First-principles data

HSE06 gives a Sr_Si center in zircon-type HfSiO4 (remark: this charge state isn't settled) a Sr–O nearest-neighbour bond length for charge 0 of 2.18 angstrom, a strontium displacement from the lattice site in the 0 charge state of 0.80 angstrom, a Sr–O nearest-neighbour bond length for charge -2 of 2.16 angstrom and a strontium displacement from the lattice site in the -2 charge state of 0.72 angstrom.